First-principles data

- (001)-oriented triclinic Ce3CI5 surface (P-1), I-terminated, with I and I beneath, from the bulk band edges: r2SCAN electron affinity 3.9 eV
- monoclinic BaPd2SnBi intermetallic (P21/m), (100) slab, Sn-terminated, with Pd beneath: r²SCAN+rVV10 outer atoms move out from slab middle (Sn) -0.08 Å